Simulation summary

compound & system & theory & remark & surface energy γ (mean of both faces, relative to the crystal and free H2O at 0 K) [J m-2] & total-energy change on adsorption per H2O added to the pristine slab (negative if stabilizing) [eV] \\
\hline
a free-standing (111) film of 5 cation layers cut from monoclinic (P21/c) HfO2 & with 3 H2O taken up on each face per 49 Å² cell & r²SCAN on r²SCAN+rVV10 geometries & the same calculation in r2SCAN+rVV10 missed its lab check & 0.04 & -1.465 \\